Q: What does r²SCAN-D4//PBE0-D3(BJ) give for the gas-phase reaction GaEtCl2 → GaEtCl + Cl (remark: not checked against measurements)?
A: The bond dissociation enthalpy at 298 K is 419.5 kJ/mol.

Task: estimate the ωB97M-V//PBE0-D3(BJ) result for the gas-phase reaction GeMe3(CH2Ph) → GeMe3 + CH2Ph.
Answer: bond dissociation enthalpy at 298 K 288.6 kJ/mol, Gibbs energy of reaction at 298 K and 1 bar 234 kJ/mol, Gibbs energy of reaction at 500 K and 1 bar 194 kJ/mol and Gibbs energy of reaction at 700 K and 1 bar 155 kJ/mol

Q: What does r²SCAN-D4//PBE0-D3(BJ) give for the gas-phase reaction Ta(O)Me3 → Ta(O)Me2 + Me?
A: The bond dissociation enthalpy at 298 K is 321.9 kJ/mol.

Task: estimate the r²SCAN-D4//PBE0-D3(BJ) result for the gas-phase reaction YI → Y + I (remark: not checked against measurements).
Answer: bond dissociation enthalpy at 298 K 355.4 kJ/mol

Task: estimate the ωB97M(2)//PBE0-D3(BJ) result for the gas-phase reaction GaCl2I → GaCl2 + I (remark: not checked against measurements).
Answer: bond dissociation enthalpy at 298 K 284.5 kJ/mol

Q: What does ωB97M(2)//PBE0-D3(BJ) give for the gas-phase reaction Mo(CO)3 → Mo(CO)2 + CO (remark: this method missed its lab check)?
A: The bond dissociation enthalpy at 298 K is 254.8 kJ/mol.

Q: What does ωB97M(2)//PBE0-D3(BJ) give for the gas-phase reaction TaCl4(NHEt) → TaCl4 + NHEt (remark: not checked against measurements)?
A: The bond dissociation enthalpy at 298 K is 343.2 kJ/mol.

Q: What does ωB97M-V//PBE0-D3(BJ) give for the gas-phase reaction Ti(NMe2)4(NH2Me) → Ti(NMe2)4 + MeNH2 (remark: not checked against measurements)?
A: The bond dissociation enthalpy at 298 K is 23.4 kJ/mol, the Gibbs energy of reaction at 298 K and 1 bar is -28 kJ/mol, the Gibbs energy of reaction at 500 K and 1 bar is -62 kJ/mol and the Gibbs energy of reaction at 700 K and 1 bar is -95 kJ/mol.

Task: estimate the ωB97M-V//PBE0-D3(BJ) in PySCF result for the gas-phase reaction SiH(OMe)3 → SiH(OMe)2 + OMe (remark: not checked against measurements).
Answer: bond dissociation enthalpy at 298 K 508.2 kJ/mol

Task: estimate the ωB97M(2)//PBE0-D3(BJ) result for the gas-phase reaction GeMe3(OEt) → GeMe3 + OEt (remark: not checked against measurements).
Answer: bond dissociation enthalpy at 298 K 398.6 kJ/mol

Task: estimate the r²SCAN-D4//PBE0-D3(BJ) result for the gas-phase reaction YCp2(OEt) → YCp2 + OEt (remark: not checked against measurements).
Answer: bond dissociation enthalpy at 298 K 457.5 kJ/mol

Q: What does ωB97M-V//PBE0-D3(BJ) give for the gas-phase reaction Li(Me-amd) → Li + Me-amd (Me-amd: N,N'-dimethylacetamidinato) (remark: not checked against measurements)?
A: The bond dissociation enthalpy at 298 K is 371.5 kJ/mol, the Gibbs energy of reaction at 298 K and 1 bar is 334 kJ/mol, the Gibbs energy of reaction at 500 K and 1 bar is 308 kJ/mol and the Gibbs energy of reaction at 700 K and 1 bar is 282 kJ/mol.

Task: estimate the PBE0-D3(BJ) result for the gas-phase reaction TaF4I → TaF3I + F.
Answer: bond dissociation enthalpy at 298 K 551.9 kJ/mol and reaction entropy at 298 K and 1 bar 152 J/(mol K)

Task: estimate the r²SCAN-D4//PBE0-D3(BJ) result for the gas-phase reaction ZrF4(NCMe) → ZrF4 + MeCN (NCMe: acetonitrile) (remark: not checked against measurements).
Answer: bond dissociation enthalpy at 298 K 70.4 kJ/mol

Task: estimate the ωB97M-V//PBE0-D3(BJ) result for the gas-phase reaction SnCl3I → SnCl2I + Cl.
Answer: bond dissociation enthalpy at 298 K 342.6 kJ/mol, Gibbs energy of reaction at 298 K and 1 bar 299 kJ/mol, Gibbs energy of reaction at 500 K and 1 bar 268 kJ/mol and Gibbs energy of reaction at 700 K and 1 bar 237 kJ/mol

Q: What does r²SCAN-D4//PBE0-D3(BJ) give for the gas-phase reaction Mo(SiMe3)F5 → MoF5 + SiMe3 (remark: not checked against measurements)?
A: The bond dissociation enthalpy at 298 K is 147.5 kJ/mol.